Simulation summary

BaAu2AlGa (Pmm2, no. 25), 1 + 1 superlattice
functional: DFT-HSE06
calculated band gap: 0.00 eV

MnMoIr6 (P-3m1, no. 164), 2 + 2 superlattice
functional: TM
remark: doubtful: it includes the strain energy of another functional's geometry
energy of formation: -0.23 eV/atom

Mn4Al2InGa (P4/mmm), 1 + 1 superlattice
functional: DFT-r2SCAN
remark: doubtful
elastic constant C44: 77.77 GPa
orbital moment of the most magnetic element: 0.010 μB
Poisson's ratio (Hill average): 0.092
longitudinal speed of sound in a polycrystal: 4.443 km/s
transverse speed of sound in a polycrystal: 2.978 km/s
elastic Debye temperature: 392.8 K

Mg2LaSmCu4 (P-6m2, no. 187), 1 + 1 superlattice
functional: HISS
calculated band gap: 0.00 eV

Mo2IrCo (P4/mmm, no. 123)
functional: DFT-r2SCAN
energy of formation: -0.08 eV/atom

SmAgPb (P6_3mc, no. 186)
functional: SevenNet-l3i5 (machine-learned potential)
volume: 26.2 Å³/atom

Sb2SSe2, nanosheet, two layers, turned 180°, Se over Se
functional: MGGAC
ionization energy: 5.58 eV

Hf2ZrScNb4 (Cmm2, no. 35), 1 + 1 superlattice
functional: vdW-DF2
density of states within about 0.4 eV of the Fermi level: 1.637 states/eV per atom

Cs2CAs2 (C2/m)
functional: DFT-HSE06
energy of formation: -0.04 eV/atom

TaTiCo6 (I4mm, no. 107), 1 + 1 superlattice
functional: MGGAC
remark: doubtful
density of states within about 0.4 eV of the Fermi level: 0.638 states/eV per atom
spin polarisation near the Fermi level: -62.90 %
largest spin moment on one atom: 1.579 μB

TaNbPd (P4/mbm), 1 + 1 superlattice
functional: WC
remark: doubtful
extinction coefficient at 589 nm: 3.967

SrPt2SnSi (P4/nmm)
functional: DFT-r2SCAN
remark: doubtful: the cells may differ in a second way, such as a distortion that only some of them made, so their differences needn't come from the stated change
density of states within about 0.4 eV of the Fermi level: 0.410 states/eV per atom

HfMn4Zn (F-43m, no. 216)
functional: DFT-HSE06
remark: doubtful: a missing or small moment may come from starting with too little spin, or none
volume: 12.6 Å³/atom

Cd2Mg4S2Te3Se (Cm)
functional: GLLB-SC
mean electron mass: 0.20 m_e

Ga4Se3STe2 (Cm, no. 8)
functional: DFT-HSE06
mean distance from Ga to its 4 nearest neighbours: 2.461 Å

Po2Bi2S, nanosheet, two layers, turned 180°, Po over Po
functional: MS0
electron affinity: 4.36 eV